GGA-PBEsol predicts that Sr2VInAl2S8 in P-42m (remark: doubtful: the gap is so narrow that the bands may be inverted) has an electron band mass of 1.54 m₀.
HSE06 predicts that BaSrPtZn in R3m (remark: doubtful) has a Fermi velocity averaged over the Fermi surface of 4.206 10⁵ m/s.
LDA predicts that Pd4Ag3 in Immm has a density of states N(E) averaged over approximately E_F ± 0.4 eV of 0.961 states/eV per atom.
r²SCAN gives a neutral Sn vacancy (V_Sn) in Ba4SrSn3O12 in Im-3m (40-site supercell) a density of states N(E) averaged over approximately E_F ± 0.4 eV of 0.931 states/eV per atom.
PBEsol+DMFT gives Co3Al3Si in R-3m a max. long-lived d moment (PM state) of 0.239 μB and a maximum short-time (τ = 0) d-shell moment of 1.313 μB.
HSE06 gives the NbCoGe(010) surface in Pnma (film 3.7 angstroms in thickness) a density of states N(E) averaged over approximately E_F ± 0.2 eV of 0.623 states/eV per atom.
r²SCAN gives the Cu2Al3(11-20) surface in P-3m1 (film 6.1 angstroms in thickness) (remark: doubtful) a density of states N(E) averaged over approximately E_F ± 0.2 eV of 0.239 states/eV per atom.
HSE06 gives the Cs2PtH4(100) surface in P4_2/mnm (film 6.1 angstroms in thickness) an IP of 4.81 eV.